DFT results

We ran SG4 on AlAu5NiRu in Pmm2 and found that its spectral reflectance at 589 nm is 61.01 %, its real part of the complex refractive index at 589 nm is 3.055, its extinction coefficient at 589 nm is 3.860, its real part of the complex refractive index at 193 nm is 1.572 and its extinction coefficient at 193 nm is 1.770.
We ran r²SCAN-L on AlAsB3N3 in P-6m2 and found that its spectral reflectance at 589 nm is 26.53 %, its real part of the complex refractive index at 589 nm is 3.042, its extinction coefficient at 589 nm is 0.474, its real part of the complex refractive index at 193 nm is 2.438 and its extinction coefficient at 193 nm is 1.898.
We ran DFT (LDA) on Ca2CdSn in Fm-3m and found that its spectral reflectance at 589 nm is 54.38 %, its real part of the complex refractive index at 589 nm is 2.684, its extinction coefficient at 589 nm is 3.156, its real part of the complex refractive index at 193 nm is 0.815 and its extinction coefficient at 193 nm is 1.465.
We ran HSE06+BSE on HfTa2WO10 in P4 (at 10 GPa) and found that its spectral reflectance at 589 nm is 14.53 % and its real part of the complex refractive index at 589 nm is 2.232.